Computed values

amorphous In-Zn oxide (In:Zn = 1:2), O atom (bonded to 1 In and 3 Zn; 3.74 Å from the defect) at an O vacancy holding one H (charge +1; as H on metal; the missing O was bonded to 1 In and 2 Zn; nearest metals Zn at 1.9 Å, In at 2.0 Å, Zn at 2.0 Å, In at 3.2 Å and Zn at 3.3 Å)
functional: HSE06 on r2SCAN geometries
remark: such values missed their lab check; a learned potential made the glass
¹⁷O quadrupolar coupling constant C_Q: -1.60 MHz

Al cluster with 4 atoms on Ag(111), unreacted with the surface
functional: PBEsol
remark: the same calculation in r2SCAN+rVV10 missed its lab check
energy of the heaped or upright form less the flat-lying form: 0.61 eV

F-exchanged Si(111):Cl (one Cl per top Si atom) with 0.9 Cl per nm² converted to F, removal of one surface atom as SiF(g), 1.15 nm² cell
functional: HSE06//r2SCAN+rVV10
remark: not checked against measurements; an upper bound
lowest-energy removal cost among the sites examined, any ligands taken off the surface: 6.11 eV

reaction Rh(hfac)(CO)2* + O* → Rh(CF3C(O)CC(CF3)O)(CO)2* + OH* on Rh(211), hfac: hexafluoroacetylacetonate
functional: rev-vdW-DF2
C-H bond length in the transition state (breaking bond): 1.52 angstrom
H-O separation at the saddle point for the nascent bond: 1.12 angstrom
modulus of the imaginary harmonic frequency of the transition structure on a rigid slab: 890 cm⁻¹
Bader charge on the adsorbate in the transition state (net): -1.71 e
change in forward activation energy on including zero-point energy: -0.15 eV

gamma-InSe (R3m), Si on Se's site, on the 3a site with 3 In neighbours at a mean 2.65 Å
functional: r2SCAN+rVV10
unpaired-electron count n_unp at a net charge of 0: 0.0
unpaired-electron count n_unp at a net charge of -1: 1
local magnetic moment on the Si atom in charge state -1, within its PAW sphere: 0.19 μ_B

4H-silicon carbide, zirconium at the silicon position, 4H polytype, quasi-cubic (k) Si site, neutral
functional: HSE06 (partly with r2SCAN force constants) + T-matrix
remark: not checked against measurements; from a small supercell, whose images affect the defect strongly
ν_res for phonon scattering: 4.2 THz

hexagonal boron nitride, silicon interstitial defect
functional: HSE06
remark: a lower state may be missing; a charge may not be stable; this method missed its lab check
minimum stable charge q_min: -3 e

hydroxylated monoclinic ZrO2 (-111) facet with 4.5 μ-OH groups per nm², O atom (bonded to C, and to Zr of the surface; accepting an H bond from O) of intact adsorbed HCOOH, coverage 0.75 per nm²
functional: r2SCAN on r2SCAN+rVV10 geometries
remark: at best metastable, as a reacted form is lower; a bond of the surface opens
ground-state partial charge on O from Bader analysis: -1.24 e
Bader charge on O in the core-hole state, including the charge of the hole: -0.72 e
ΔN_Bader of the adsorbate (core-hole state minus ground state, overestimates charge transfer): 0.35

the first intermediate in the aqueous cleavage of the Si-O bond of Si(OH)F2-OSiH3 (a cluster model of SiO2) by HF, 3 further explicit waters, etchant at 1 mol/L, associative path; at this point: adduct
functional: B3LYP-D4/C-PCM
Si-O bond distance (bond to the leaving group): 1.674 angstrom

gas-phase dissociative ionization e⁻ + SiF4(NMe3) → SiF3(NMe3) + F⁺ + 2 e⁻
functional: ωB97M-V//ωB97X-D3(BJ)
remark: not checked against measurements
minimum energy thermochemically required for the reaction at 0 K: 24.25 eV

the gas-phase dissociative electron attachment e⁻ + SiH2=NH → SiH2N⁻ + H, parent molecule: silanimine
functional: B2GP-PLYP-D3(BJ)//ωB97X-D3(BJ)
remark: not checked against measurements
minimum energy thermochemically required for the reaction at 0 K: 2.82 eV

AgPt5Si (P4/mmm, No. 123), (100) top surface, current along [010], single crystal with fully diffuse surfaces
functional: r2SCAN + a Boltzmann size-effect model
remark: not checked against measurements; its bulk resistivity comes from a calculation that missed its lab check
295 K resistivity of a square nanowire, 5 nm × 5 nm cross-section: 31.8 μΩ-cm
295 K resistivity of a square nanowire, 10 nm × 10 nm cross-section: 22.2 μΩ-cm
295 K resistivity of a square nanowire, 20 nm × 20 nm cross-section: 17.2 μΩ-cm

splitting of Sn(OH)3-OSn(OH)3 (model cluster for SnO2) at its Sn–O bond by aqueous HF with two etchant molecules taking part, 3 further explicit waters, etchant at 1 mol/L, its parts already together, a path on which the metal first binds the new group
functional: ωB97M-V/C-PCM//B3LYP-D4
remark: this method missed its lab check; the change with temperature is unreliable; the metal has fewer neighbors than in many solids, so may react far more easily than its film; the metal may hold too few waters; ωB97M-V's barriers on metals are below measured ones; forms with a further bridge, which can be much lower, were left out
log10 of the Eyring rate constant per bond (s⁻¹) at 80 °C and 1 M preassociated etchant: 1.7

gas-phase dissociative electron attachment e⁻ + Si(OH)2(OMe)2 → Si(OH)2(OMe) + OCH3⁻
functional: CCSD(T)//ωB97X-D3(BJ)
remark: not checked against measurements
minimum energy thermochemically required for the reaction at 0 K: 3.87 eV

gaseous As(OMe)2⁻, singlet, anion of: dimethoxoarsenic
functional: ωB97X-D3(BJ)
As(center)–O(ligand) distance: 1.862 angstrom
angle subtended at As by two O atoms: 96 °

CH2NH on the Si-terminated (10-12) surface of NbSi2
functional: rev-vdW-DF2
shortest C-Si distance (adsorbate C, surface Si): 2.00 angstrom
shortest N-Si distance (adsorbate N, surface Si): 1.82 angstrom
shortest N-Nb distance (adsorbate N, surface Nb): 2.35 angstrom
intramolecular C–H bond length of the adsorbed species: 1.10 angstrom
intramolecular C–N bond length of the adsorbed species: 1.50 angstrom
intramolecular N–H bond length of the adsorbed species: 1.02 angstrom

reaction Al(CH3)2* + CuCl* → Al(CH3)2Cl* + Cu* on Cu(111)
functional: RPBE//rev-vdW-DF2
remark: the path may rise further; a lower minimum lies just before the saddle; only an estimate, as no saddle converged
Ea relative to separately adsorbed reactants: 0.02 eV

β-Si3N4(0001) with 6.0 OH and 6.0 NH per nm², reaction Ru(tmm)(CO)3 → Ru(tmm)(CO)2* + CO (Ru(tmm)(CO)3 = tricarbonyl(trimethylenemethane)ruthenium) at a full inhibitor layer of bis(dimethylamino)dimethylsilane (bound by SiMe2(NMe2)2 + H* → SiC4H12N* + C2H7N; 2.0 per nm²), less one molecule per cell,, 1.50 nm² cell
functional: optB88-vdW//r2SCAN+rVV10
remark: not checked against measurements; the reference layer relaxed to a lower form; the slab has a lower form
transition-state energy relative to the separated reactants: 0.68 eV
barrier height measured from the adsorbed state: 1.60 eV
change in transition-state energy on inhibition, inhibited minus uninhibited, most favourable site on each surface: -0.26 eV
adsorbed-product state energy with respect to the isolated reactants: 0.49 eV
ΔE, separated reactants → separated products: 0.50 eV

amorphous InGaZnO4 of low density (5.53 g/cm³), Zn atom (bonded to 4 O; 3.06 Å from the defect) at an O vacancy holding one H (charge +1; as H on metal; the missing O was bonded to 1 Ga and 2 Zn; nearest metals Ga at 1.7 Å, Zn at 1.8 Å, Zn at 2.4 Å, Zn at 3.3 Å and Zn at 3.4 Å)
functional: r2SCAN
remark: such values missed their lab check; a learned potential made the glass
⁶⁷Zn quadrupole coupling constant (C_Q): 18.0 MHz
EFG tensor asymmetry: 0.68

α-cristobalite SiO2(101) with 4.9 Si-CH3 per nm², etch step (*O)3Si(CH3) + H2O(g) → (*O)3Si(OH) + CH4(g) (H2O replacing CH3), 1.63 nm² cell
functional: RPBE//r2SCAN+rVV10
remark: not checked against measurements
adsorption energy of the pre-reaction complex (negative if exothermic): 0.11 eV
E(separated products) − E(separated reactants): -1.14 eV
E(adsorbed products) − E(separated reactants): -1.09 eV
desorption energy E_des of the volatile product: -0.05 eV

CCHCHCH(C)O(a) → CCHCHCHO(a) + C(a) on the ruthenium (10-11) surface
functional: r2SCAN+rVV10//rev-vdW-DF2
remark: the same calculation in rev-vdW-DF2 missed its lab check
activation barrier relative to the adsorbed reactant: 0.67 eV

Ta(CH3)2* decomposition to Ta(CH3)* and CH3* over the N-terminated (10-11) facet of epsilon-TaN
functional: optB88-vdW//rev-vdW-DF2
remark: this method puts whole depositions too far uphill
energy of reaction with all species adsorbed separately: 0.09 eV

gas-phase dissociation MoCp2F2 → MoCpF2 + Cp
functional: ωB97M-V//ωB97X-D3(BJ)
remark: not checked against measurements; a ground state's spin is unsure
bond dissociation energy (BDE) at 0 K: 2.49 eV

α-alumina (R-3c, No. 167), fluorine at the oxygen position, charge +1, no free-carrier scattering, 1e20 defects/cm³, averaged over directions
functional: HSE06 (partly with r2SCAN force constants) + T-matrix and Boltzmann transport
remark: the same calculation in r2SCAN missed its lab check on dopants that give free carriers; the defect's scattering is probably a little low
lattice thermal conductivity κL at 200 K: 65.1 W/(m K)
lattice thermal conductivity κL at 400 K: 24.5 W/(m K)
lattice thermal conductivity κL at 600 K: 15.7 W/(m K)